First-principles data

With LC-ωPBE-D3(BJ)/SMD//B3LYP-D4 with no outer waters, we obtain for the aqueous conversion of [VOF2(OH)(H2O)2] (distorted octahedral, singlet) to [VOF2(OH)] (tetrahedral, singlet) (water gained or lost referenced to the liquid) (remark: not checked against measurements) a standard Gibbs energy change at 25 °C of -13.4 kJ mol⁻¹. Calculations on the formation of the SnS⁺/S⁻ ion pair in electron collisions with free SnS2 molecules with ωB97M-V//ωB97X-D3(BJ) (remark: not checked against measurements) yield a thermochemical threshold at 0 K of 9.30 eV. With PBEsol on r²SCAN geometries, we obtain for an extra Sb atom in organosilicate glass (SiCOH) with CH2 as a quarter of its bridges (charge 0, mean over cells' lowest sites) (remark: not checked against measurements; the glass is a bond-switching model) a solution energy relative to bulk Sb of 2.31 eV and an E_sol vs. isolated Sb atom of -0.79 eV. With RPBE on rescaled r²SCAN geometries, we obtain for an isolated [110] nanowire with a diameter of 0.47 nm, made of MoSi2 (molybdenum silicide) (I4/mmm) (modeled as a periodic Mo2Si4 cell of 6 atoms) (remark: this method missed its lab check on elements' work functions; partly reconstructed from the ideal cut) a workfunction ϕ of 4.39 eV. Calculations on grain-boundary Pd in fcc Cu, S11 (113)[1-10] symmetric tilt boundary (replacing the least crowded copper atom, one solute atom for every 0.85 nm²) with r²SCAN (remark: this method missed its lab check) yield a dopant or impurity segregation energy, bulk Cu substitutional site as zero (negative if trapped) of -0.13 eV. Calculations on L12 YPd3 (Pm-3m) (r2SCAN structure) with r²SCAN with spin–orbit coupling yield a ballistic conductance per unit area across the (001) plane of 0.419 ×10¹⁵ S/m², a ballistic conductance per unit area across the (110) plane of 0.450 ×10¹⁵ S/m² and a ballistic conductance per unit area across the (111) plane of 0.478 ×10¹⁵ S/m². Calculations on an O atom (bonded to 3 In and 1 Ga; 2.91 Å from the defect) at an O vacancy (charge +2; the missing O was bonded to 2 In, 1 Ga and 1 Zn; nearest metals Zn at 1.8 Å, Ga at 2.5 Å, In at 2.6 Å, In at 2.7 Å and Zn at 3.5 Å) in amorphous In-Ga-Zn oxide (In:Ga:Zn = 4:2:3) with r²SCAN (remark: such values missed their lab check; a learned potential made the glass; the structure isn't a minimum in HSE06) yield a ¹⁷O quadrupolar coupling constant C_Q of 2.48 MHz and an EFG tensor asymmetry of 0.48. Calculations on an O atom (bonded to 1 In and 4 Zn; 2.63 Å from the defect) at interstitial H (charge -1; as H on metal; nearest metals Zn at 1.6 Å, Zn at 1.7 Å, Zn at 2.7 Å, Zn at 2.8 Å and In at 2.8 Å) in amorphous ternary oxide containing indium and zinc in a mole ratio of 1 to 5 with r²SCAN (remark: not checked against measurements; a learned potential made the glass; usually not the lowest form at this charge; without the cell's charged background, about 0.2 eV higher per unit of positive charge; with the core hole its sign may differ) yield an O 1s binding energy shift in the initial-state approximation, relative to the O mean in the pristine film of 0.18 eV and an initial-state O 1s core-level binding energy shift relative to the same atom in the defect-free structure of -0.28 eV.